gas-phase reaction Ca(NMe2)2 → Ca(NMe2) + NMe2
functional: ωB97M-V//PBE0-D3(BJ)
remark: not checked against measurements
bond dissociation enthalpy (BDE) at 298 K: 265.6 kJ/mol
ΔG_rxn at 298 K and 1 bar: 214 kJ/mol
ΔG_rxn at 500 K and 1 bar: 178 kJ/mol
ΔG_rxn at 700 K and 1 bar: 142 kJ/mol

bare Ru(0001), (cyclopentadienyl)tris(dimethylamido)hafnium adsorbed on a full inhibitor layer of thiophene (bound by thiophene → C4H4S*; 2.5 per nm²), 1.57 nm² cell
functional: transition-state theory on r2SCAN+rVV10
remark: not checked against measurements; with estimated vibrations
activation energy for molecular desorption from the Arrhenius equation at 250 °C: 0.89 eV
log10 of the prefactor of molecular desorption in s⁻¹ at 250 °C: 19.1
log10 of the rate constant for non-dissociative desorption in s⁻¹ at 150 °C: 8.5
log10 of the rate constant for non-dissociative desorption in s⁻¹ at 250 °C: 10.6
log10 of the rate constant for non-dissociative desorption in s⁻¹ at 350 °C: 11.9

gaseous Ti(OEt)2, name: diethoxotitanium
functional: ωB97M-V//ωB97X-D3(BJ)
Ti 4s weight in the excess-electron MO of the relaxed anion: 61 %
Ti 3d weight in the excess-electron MO of the relaxed anion: 30 %
excess-electron MO fraction outside the free atoms' occupied AO shells (optimized anion): 7 %
RMS orbital radius of the additional electron in the relaxed negative ion: 2.5 Å

the reaction OSiO* → SiO* + O* on Al/Co-terminated CoAl(110)
functional: optB88-vdW//rev-vdW-DF2
remark: the same calculation in rev-vdW-DF2 missed its lab check
reaction barrier measured from the adsorbed reactant: 0.49 eV

a regular Si-Si bond near the interface of SiO2 on Si(001), 0.2 Å into the amorphous SiO2 from interface 2, at a site bonded to 1 O + 3 Si
functional: HSE06
remark: one site in one model; shallow levels aren't counted
equilibrium charge state for any Fermi level position in the Si gap: 0.00 e

a-In–Ga–Zn–O with cation ratio In:Ga:Zn = 4:2:3, O atom (bonded to 3 In and 1 Zn at 2.07 to 2.45 Å), no defects, quench #3
functional: r²SCAN
remark: such values missed their lab check; a learned potential made the glass
¹⁷O quadrupole coupling constant (C_Q): 4.30 MHz
quadrupolar asymmetry parameter η_Q: 0.02

bixbyite In2O3 (space group No. 206), S on the O site (S_O), spin-polarized, total moment 0 μB at charge state +4 and 1 μB at charge state +3, not the lowest-energy structure but a metastable one at charge state +4
functional: HISS
remark: the same atoms are lower as another defect; a lower electronic state was found; one charge is never the lowest (negative U); such values missed their lab check
ΔE_rel at q = +4, initial geometry q = +3: 2.51 eV

Σ7 (41-50) twin boundary in WC-type TaN
functional: RPBE
remark: not checked against measurements; a lower structure may exist
work of separation, W_sep: 2.91 J/m^2

a-In–Ga–Zn–O with cation ratio In:Ga:Zn = 1:3:6, Ga atom (bonded to 4 O; 2.88 Å from the defect) at an O vacancy holding one H (charge +1; as H on metal; the missing O was bonded to 1 Ga and 3 Zn; nearest metals Zn at 1.7 Å, Zn at 1.9 Å, Zn at 2.2 Å, Ga at 2.9 Å and Zn at 2.9 Å)
functional: r²SCAN
remark: not checked against measurements; a learned potential made the glass; without the cell's charged background, about 0.2 eV higher per unit of positive charge; with the core hole its sign may differ
Ga 1s BE shift (initial state only) vs. mean Ga BE of the defect-free film: 0.80 eV
initial-state chemical shift of the Ga 1s XPS binding energy from the same atom's defect-free value: 0.68 eV

BHF2/Mo(110)
functional: detailed balance with unit sticking on RPBE//rev-vdW-DF2
remark: the same calculation in rev-vdW-DF2 missed its lab check on binding energies
log10 of the rate constant for desorption in s⁻¹ at 200 °C: 11.5
log10 of the rate constant for desorption in s⁻¹ at 300 °C: 12.4
log10 of the rate constant for desorption in s⁻¹ at 400 °C: 13.0

single Sb impurity atom in fluorosilicate glass (FSG) (SiOF) with 7% F, in charge state 0, mean value across supercells
functional: r2SCAN+rVV10 on r2SCAN geometries
remark: not checked against measurements; the glass is a bond-switching model
ΔE‡ for 10 Å migration from the lowest-energy site: 1.86 eV

Si-I, Ga substitutional paired with a Ge substitutional (Ga_Si–Ge_Si), charge -1, atom: Ge with 3 Si at 2.38 Å and 1 Ga at 2.42 Å, part of the defect
functional: r2SCAN ΔSCF
remark: such values missed their lab check; one k-point can split like atoms by about 0.3 eV
Ge 2p core-level binding energy shift relative to substitutional Ge on the Si site in charge state 0: -0.68 eV
initial-state Ge 2p binding-energy shift with respect to the Ge_Si defect with charge 0: -0.65 eV
Ge 2p XPS shift due to final-state effects (referenced to germanium substituting for silicon in the 0 charge state): -0.03 eV

wurtzite GaN with Zn on 12.5% of the cation sites and W on 4.17% of the cation sites, stress-free, one quasi-random Ga40Zn6W2N48 cell
functional: r2SCAN+rVV10
remark: this method missed its lab check
high-frequency relative permittivity ε_∞ perpendicular to c: 5.86
ε∞ (E ∥ c): 6.15

4H-SiC (space group No. 186), Ti interstitial (Ti_i), 4H polytype, charge +2, spin 1, about C3v symmetry, nucleus: Si with 4 C at 1.84 to 1.97 Å and 1 Ti at 2.52 Å, 2.52 Å from the atom with the most spin, mean of 3 alike
functional: DD-PBE0 on HSE06 geometries
remark: the isotropic part lacks core polarization
isotropic ²⁹Si hyperfine parameter A_iso: 8.17 MHz
anisotropic HF interaction constant b for ²⁹Si (defined by A∥ = a + 2b): 0.24 MHz

polar orthorhombic (Pca21) HfO2 with Y on 6.25% of the cation sites and Nb on 6.25% of the cation sites, stress-free, one quasi-random Hf28Y2Nb2O64 cell
functional: r2SCAN+rVV10
average QTAIM atomic charge of Y: 2.25 e
average QTAIM atomic charge of Hf: 2.73 e
average QTAIM atomic charge of Nb: 2.88 e
average QTAIM atomic charge of O: -1.36 e

adsorbed W cluster of size n = 2 on an isolated MoS2 monolayer with a 1/16 fraction of S vacancies in its top S plane, most stable flat-lying geometry
functional: r2SCAN+rVV10
remark: the flat form isn't level
shortest intracluster W–W distance: 2.27 Å
minimum distance to surface S atoms: 2.37 Å
total Bader charge of the cluster: 0.90 e
cluster-projected net spin moment, Hirshfeld scheme: 1.1 μB
adhesion energy of the cluster to the support, without cluster relaxation energy (positive = attractive): 6.22 eV

single antimony solute atom on a substitutional site 2.2 Å below the (110) surface of tantalum
functional: RPBE on rescaled rev-vdW-DF2 geometries
remark: the same calculation in rev-vdW-DF2 missed its lab check on pure metals
substitution energy of Sb for Ta (Sb referenced to gas-phase SbH3 minus 3/2 H2, Ta to solid Ta): -0.60 eV
E_segr from a like site at 4.6 Å depth to this site (negative if exothermic): 0.54 eV

a-In–Ga–Zn–O with cation ratio In:Ga:Zn = 2:1:1, O atom (bonded to 1 In, 1 Ga and 2 Zn; to 2 In, 1 Ga and 1 Zn without the defect; 3.21 Å from the defect) at an O vacancy holding one H (charge -1; as H on metal; the missing O was bonded to 1 In, 1 Ga and 1 Zn; nearest metals Zn at 1.9 Å, In at 2.2 Å, Ga at 2.4 Å, Ga at 3.0 Å and Ga at 3.4 Å)
functional: r²SCAN
remark: such values missed their lab check; a learned potential made the glass; metals trap two of the electrons, and in HSE06 such forms are almost never as stable as charge +1; includes a lasting rearrangement of the glass
¹⁷O quadrupole coupling constant (C_Q): -2.56 MHz
quadrupolar asymmetry parameter η_Q: 0.63

low-density non-crystalline InGaZnO4 (mass density 5.53 g/cm³), Ga atom (bonded to 4 O; 3.38 Å from the defect) at an O vacancy holding two H (charge 0; as two H on metals; the missing O was bonded to 1 Ga and 2 Zn; nearest metals Zn at 1.7 Å, Ga at 2.2 Å, Zn at 2.6 Å, Zn at 3.3 Å and Ga at 3.7 Å)
functional: r²SCAN
remark: such values missed their lab check; a learned potential made the glass; includes a lasting rearrangement of the glass; the sign means little, as η is near 1
C_Q (e²qQ/h) of ⁷¹Ga: 17.1 MHz
quadrupolar asymmetry parameter η_Q: 0.92

bare (111) facet of CuO, ligand transfer O* + NbF5 → O-NbF4* + F*, which hands F to a top Cu atom (originally bonded to 3 O), 1.39 nm² surface cell
functional: RPBE//r2SCAN+rVV10
remark: not checked against measurements; a higher saddle may lie on the way; its electronic state is in doubt; r2SCAN+rVV10 distorts this crystal's cell
energy barrier from the adsorbed state: 0.76 eV
energy of the TS referenced to the separated reactants: 0.17 eV
barrier height for the reverse reaction: 0.31 eV

hydroxylated monoclinic HfO2(-111), with 2.3 terminal OH and 2.3 bridging OH per nm², Cl atom (bonded to Hf of the surface; accepting an H bond from O) of reacted Si(nPr)Cl3 (split into C3H7Cl2Si (on Hf and O) and Cl (on Hf)), coverage 0.76 per nm²
functional: r2SCAN ΔSCF on r2SCAN+rVV10 geometries
remark: not checked against measurements; other products may be lower
core-level Cl 2p3/2 binding-energy shift (relative to Cl bonded to Si in gaseous Si(nPr)Cl3): -3.32 eV
initial-state part of the Cl 2p3/2 shift (relative to Cl bonded to Si in gaseous Si(nPr)Cl3): -1.88 eV
final-state (screening) part of the Cl 2p3/2 shift (relative to Cl bonded to Si in gaseous Si(nPr)Cl3): -1.44 eV

second transition state of the Si-N bond-breaking wet-etch reaction between aqueous H3PO4 and Si(OH)3-NH2 (SiN_x cluster model), 2 further explicit waters, etchant at 1 mol/L, associative path; at this point: Si-N breaks
functional: B3LYP-D4/C-PCM
interatomic distance r(Si-N) for the bond to the departing group: 2.568 Å
absolute value of the imaginary frequency: 118 cm-1

pair of neutral Sr and Te atoms in vacuum, lowest potential curve found, separated-atom asymptote set to zero
functional: scalar-relativistic r2SCAN
remark: not checked against measurements
potential energy of interaction with the atoms 0.3 Å apart: 11504.6 eV
potential energy of interaction with the atoms 0.35 Å apart: 7889.5 eV
potential energy of interaction with the atoms 0.4 Å apart: 5439.2 eV
potential energy of interaction with the atoms 0.45 Å apart: 3868.5 eV
potential energy of interaction with the atoms 0.5 Å apart: 2854.1 eV
potential energy of interaction with the atoms 0.6 Å apart: 1661.3 eV

interstitial C at an asymmetric Σ75 (3 -4 0)/(2 -11 10) GB in fcc Ir, 52.2°, rank 82 among 160 sites, lowest MLIP energy first, solute density 0.9 nm⁻²
functional: PBEsol + Landauer transport
remark: the same calculation in r2SCAN missed its lab check on pure metals' clean boundaries
segregation-induced change in GB specific resistance: 0.021 fΩ m²
resistance-area product: 0.594 fΩ m²
average probability that an electron coming from the (3 -4 0) grain is reflected: 55.2 %
average probability that an electron coming from the (2 -11 10) grain is reflected: 54.5 %
ballistic Landauer conductance per unit area: 0.9235 ×10¹⁵ S/m²